DFT results

DFT-r2SCAN gives V5IrBe2 (P-4m2) a net magnetic moment μ of 0.13 Bohr magnetons per atom.